DFT results

AuPt(112̄0) surface in P6̄m2, t_film = 12.5 Å | WC (remark: doubtful: it includes the strain energy of another functional's geometry) | surface formation energy 1.6 J/m²
γ-CuTi(001) surface in P4/nmm, t_film = 11.8 Å | DFT-LDA | electronic DOS in a window of about ±0.2 eV centered on the Fermi energy 1.137 states/eV per atom